Crystal, Theory, Remark, Reaction energy (each species adsorbed separately) [eV]
the reaction CH2NH2* → CH2* + NH2* on Si/Ti-terminated C54-TiSi2(131) (axes a < b < c), RPBE//rev-vdW-DF2, not checked against measurements, -0.60